Within r²SCAN-L, Sb₂SiY₄ (I-42d) is found to have a density of states within about 0.4 eV of the Fermi level of 0.811 states/eV per atom. Within HSE06, Al₃O₆Y (C2/c) is found to have a theoretical band gap of 6.28 eV. Within r2SCAN, Re(Ti) in A15 IrTi₃ (1/24 substitution) is found to have a density of states within about 0.4 eV of the Fermi level of 1.143 states/eV per atom. The (10-10) surface of Hf2Zr3N4 (P-3m1) (11.1 Å film) was studied in HSE06, where its work function equals 3.50 eV. Within PBEsol, La3ScZn4 (P4/mmm) is found to have a lowest optical phonon at the zone centre (negative if imaginary) of 50.75 cm⁻¹. Within r2SCAN, the (100) surface of Sr2Ag2In (P4/mbm) (8.1 Å film) is found to have a surface energy of 0.65 J/m². Within MS-B86bl, neutral Inᵢ in InSr₂ (P31m) (calculated in a cell of 27 atoms) is found to have a density of states within about 0.4 eV of the Fermi level of 0.779 states/eV per atom. the GaPdRu₂Sc₄ (11-20) surface (R-3m) (6.8 Å thick film) was studied in WC, where its density of states within about 0.2 eV of the Fermi level equals 0.702 states/eV per atom. the CuPt₂Zn (100) surface (I4/mmm) (9.9 Å thick film) was studied in r2SCAN, where its work function equals 4.98 eV. Within r2SCAN, Ir(Sn) in ilmenite-type CaO₃Sn (1/8 substitution) is found to have a lattice constant a of 5.495 Å, a lattice constant c of 15.24 Å and a change in volume per atom of -0.643 %. ordered AlSb₀.₅P₀.₅ (I-42d) was studied in SevenNet-0 (machine-learned potential), where its energy of mixing from AlP and AlSb in the P42/mnm structure equals 69.59 meV/atom. La5IrGa2 (Pbam) was studied in HSE12s, where its density of states within about 0.4 eV of the Fermi level equals 0.841 states/eV per atom.